Ti₃Co₂NiSiGe₂ [#6] by vdW-DF-cx (remark: doubtful: it includes the strain energy of another functional's geometry) => energy relative to the composition-weighted average of Ti₃Co₂NiSi₃ and Ti₃Co₂NiGe₃ in their Amm2 forms 3.496 meV per atom